Crystal	System	Functional	Remark	Result
C_O-H complex near the a-SiO₂/a-InGaZnO₄ interface	distance from interface 1 into the amorphous SiO₂: 1.2 Å	HISS	one site in one model; a metastable level in HSE06; the passivant doesn't stay bonded at the defect; the defect moves or rebonds away from this site; includes a wider rearrangement of the stack; an unsure charge correction; the same calculation in HSE06 missed its lab check	E_t − E_v (+5/+4), a-InGaZnO₄ 3.51 eV
interstitial O near the interface of amorphous Al2O3 on amorphous InGaZnO4	2.3 Å into the amorphous Al2O3 from interface 1, bonded to 1 Al + 1 In + 1 O at charge +1, bonded to 2 Al + 1 In at charge -2	TASK	one site in one model; a metastable level in HSE06; the glass itself may hold the carrier; includes a wider rearrangement of the stack; the defect moves or rebonds away from this site; not converged with the cell's size; its depth differs with its charge; the same calculation in HSE06 missed its lab check	E_t − E_v (-1/-2), a-InGaZnO₄ 0.70 eV